First-principles data

[PET-OMat-S (machine-learned potential)] HfPN3 [Amm2, orthorhombic], As-on-P substitution (As(P)), 1-in-6 replacement: substitution energy E_sub = 2.55 eV
[PET-OMat-S+D3(BJ) (machine-learned potential)] In2Zn3S6 [P3m1, trigonal], Cu-on-Zn substitution (Cu(Zn)) (site 3 of 3), 1-in-9 replacement: substitution energy E_sub = 0.67 eV
[MACE-MPA-0 (machine-learned potential)] HgMgS2 [P-4m2, tetragonal], Zn-on-Hg substitution (Zn(Hg)), 1-in-8 replacement: substitution energy E_sub = -1.29 eV
[PET-OMAD-S (machine-learned potential)] C15b SnCu4Mg, Pd-on-Cu substitution (Pd(Cu)), 1-in-16 replacement: substitution energy E_sub = -0.52 eV
[PBE+D3(BJ)] TaMoS2Se2 [P3m1], I substituting for S (next to 3 Ta), 1 in 8: substitution energy E_sub = 0.50 eV
[PBE+D3(BJ)] zinc-blende GaSb [F-43m], Sn substituting for Ga, 1 in 16 (remark: doubtful: it includes the strain energy of another functional's geometry): substitution energy E_sub = 0.90 eV
[PBE] GeSi5N8 [Pm, monoclinic], O-on-N substitution (O(N)) (site 3 of 8), 1-in-16 replacement: substitution energy E_sub = 0.02 eV
[rVV10] GeSc2Se2Te2 [R3m, rhombohedral], Br-on-Se substitution (Br(Se)) (3-fold site), 1-in-8 replacement: substitution energy E_sub = -0.32 eV
[revPBE+D3(BJ)] Ga3As2Sb [P3m1], S substituting for Sb, 1 in 4 (remark: doubtful: it includes the strain energy of another functional's geometry): substitution energy E_sub = -0.72 eV
[MACE-MPA-0 (machine-learned potential)] TaSi2 [P3112], Ni substituting for Si, 1 in 18: substitution energy E_sub = 0.40 eV
[PBEsol] SnMg2GeO6 [R3, rhombohedral], In-on-Ge substitution (In(Ge)), 1-in-4 replacement: substitution energy E_sub = 2.98 eV
[PBE] TaAlCSi [R3m, rhombohedral], Ge-on-Si substitution (Ge(Si)), 1-in-7 replacement: substitution energy E_sub = 0.03 eV
[PBE+D3(BJ)] hexagonal La2O3 [P-3m1, trigonal], Cl-on-O substitution (Cl(O)) (4-fold site), 1-in-18 replacement (remark: doubtful: it includes the strain energy of another functional's geometry): substitution energy E_sub = 4.64 eV
[LAK] Sn2SiGe3 [P3m1], In substituting for Sn (next to 3 Ge and 1 Si), 1 in 8 (remark: doubtful: it includes the strain energy of another functional's geometry): substitution energy E_sub = 0.22 eV
[PET-OMat-S (machine-learned potential)] CdZnO2 [P3m1], In substituting for Cd (site 2 of 2), 1 in 8: substitution energy E_sub = -0.99 eV
[rVV10] Ga3InSe4 [P3m1, trigonal], Al-on-In substitution (Al(In)), 1-in-4 replacement: substitution energy E_sub = -0.75 eV
[LDA] Al4GaInAs6 [P2, monoclinic], Sn-on-As substitution (Sn(As)) (next to 4 Al), 1-in-12 replacement (remark: doubtful: it includes the strain energy of another functional's geometry): substitution energy E_sub = 2.11 eV
[r²SCAN] GeSi7 [Amm2], Bi substituting for Ge, 1 in 4 (remark: doubtful): substitution energy E_sub = 1.70 eV
[PBEsol] PdAuSn8 [C2], Bi substituting for Sn (site 1 of 2), 1 in 24: substitution energy E_sub = 0.23 eV
[LAK] 1T-HfSe2 [P-3m1, trigonal], Lu-on-Hf substitution (Lu(Hf)), 1-in-9 replacement (remark: doubtful: it includes the strain energy of another functional's geometry): substitution energy E_sub = 0.07 eV
[SevenNet-0 (machine-learned potential)] ZrSSe [P-6m2, hexagonal], I-on-Se substitution (I(Se)), 1-in-8 replacement (remark: doubtful: it includes the strain energy of another functional's geometry): substitution energy E_sub = 0.08 eV
[PBEsol] NbTaC [C2/m, monoclinic], P-on-C substitution (P(C)), +1.5% (11-20) epitaxial strain, dopant fraction 1/8 (remark: doubtful: it includes the strain energy of another functional's geometry): substitution energy E_sub = 1.16 eV
[PBEsol] SnGe [F-43m], In substituting for Sn, 1 in 16: substitution energy E_sub = 0.27 eV
[rVV10] Ge2SbAlTe5 [P3m1, trigonal], Sn-on-Al substitution (Sn(Al)), 1-in-4 replacement: substitution energy E_sub = 0.30 eV